Compound  Case  Theory  Remark  Momentum-transfer cross section (at 100 eV) [Å²]  Momentum-transfer cross section (at 300 eV) [Å²]  Momentum-transfer cross section (at 1000 eV) [Å²]  Momentum-transfer cross section (at 3000 eV) [Å²]
Sr + Ru system (two neutral atoms in free space)  lowest electronic state found, classical scattering, repulsive part of the potential, vs. center-of-mass energy  scalar-relativistic LDA  not checked against measurements  4.48  2.98  1.70  0.885
As + Ru system (two neutral atoms in free space)  lowest electronic state found, classical scattering, repulsive part of the potential, vs. center-of-mass energy  scalar-relativistic CCSD(T)  not checked against measurements  4.38  2.83  1.52  0.816
Ti + In system (two neutral atoms in free space)  lowest electronic state found, classical scattering, repulsive part of the potential, vs. center-of-mass energy  scalar-relativistic CCSD(T)  not checked against measurements  4.50  2.68  1.41  0.727
Lu + Pt system (two neutral atoms in free space)  lowest electronic state found, classical scattering, repulsive part of the potential, vs. center-of-mass energy  scalar-relativistic PBE0  not checked against measurements  5.13  3.50  2.14  1.27
Li + Rh system (two neutral atoms in free space)  lowest electronic state found, classical scattering, repulsive part of the potential, vs. center-of-mass energy  scalar-relativistic r²SCAN  not checked against measurements  1.86  1.00  0.445  0.175
La + Ta system (two neutral atoms in free space)  lowest electronic state found, classical scattering, repulsive part of the potential, vs. center-of-mass energy  scalar-relativistic LDA  not checked against measurements  5.47  3.65  2.13  1.21
an isolated pair of neutral Sc and Ga atoms  lowest electronic state found, classical scattering by the repulsive part of the potential, by centre-of-mass energy  scalar-relativistic MP2  not checked against measurements  3.64  2.13  1.07  0.545
an isolated pair of neutral Al and K atoms  lowest electronic state found, classical scattering by the repulsive part of the potential, by centre-of-mass energy  scalar-relativistic MP2  not checked against measurements  3.37  1.73  0.749  0.315
Au + Bi system (two neutral atoms in free space)  lowest electronic state found, classical scattering, repulsive part of the potential, vs. center-of-mass energy  scalar-relativistic ωB97M-V  not checked against measurements  6.25  4.20  2.48  1.43
an isolated pair of neutral Na and Y atoms  lowest electronic state found, classical scattering by the repulsive part of the potential, by centre-of-mass energy  scalar-relativistic ωB97M-V  not checked against measurements  3.47  1.90  0.942  0.429
Ca + Mo system (two neutral atoms in free space)  lowest electronic state found, classical scattering, repulsive part of the potential, vs. center-of-mass energy  scalar-relativistic ωB97M-V  not checked against measurements  3.97  2.44  1.30  0.637
Cr + I system (two neutral atoms in free space)  lowest electronic state found, classical scattering, repulsive part of the potential, vs. center-of-mass energy  scalar-relativistic LDA  not checked against measurements  4.61  2.86  1.49  0.775
Rb + Y system (two neutral atoms in free space)  lowest electronic state found, classical scattering, repulsive part of the potential, vs. center-of-mass energy  scalar-relativistic Hartree-Fock  not checked against measurements  5.39  3.16  1.60  0.832
F + Sc system (two neutral atoms in free space)  lowest electronic state found, classical scattering, repulsive part of the potential, vs. center-of-mass energy  scalar-relativistic Hartree-Fock  not checked against measurements  2.23  1.28  0.615  0.250
Ne + Si system (two neutral atoms in free space)  lowest electronic state found, classical scattering, repulsive part of the potential, vs. center-of-mass energy  scalar-relativistic r²SCAN  not checked against measurements  2.20  1.27  0.519  0.207
an isolated pair of neutral Ne and Sc atoms  lowest electronic state found, classical scattering by the repulsive part of the potential, by centre-of-mass energy  scalar-relativistic r²SCAN  not checked against measurements  2.58  1.37  0.654  0.271